## hexagonal La₂O₃ (space group P3̄m1, trigonal), Sc replacing La, charge -1, spin 1/2, about Cs symmetry, nucleus: La with 7 O at 2.36 to 2.84 Å, 5.34 Å from the atom with the most spin
HSE results
remark: hardly checked against measurements for such a metal; the cell is far too small for this state; the orbital term is left out, and may be large; the isotropic part lacks core polarization
eigenvalue of the ¹³⁹La hyperfine interaction tensor with the smallest absolute value: -3.28 MHz
lanthanum-139 principal hyperfine constant A2 (second largest in magnitude): -13.1 MHz
¹³⁹La A-tensor principal component (largest in magnitude): -14.8 MHz